Formula  Space group  Method  Calculated onset–gap separation (E_onset − E_gap) [eV]  E_onset (direct absorption, α = 10/μm) [eV]  Optical absorption coefficient for vertical transitions at a wavelength of 589 nm [per μm]  Ideal PCE at 0.5 μm absorber thickness (direct transitions only) [%]
Al2 B28 Mg1  No. 8  r2SCAN shifted to the HSE06 gap  0.76  2.12  9.1  14.2